Simulation summary

At the rSCAN level, AgYTeS (Cmm2) shows an YAgS2–YAgTe2 mixing energy (P-421m endmembers as reference) of 28.21 meV per atom.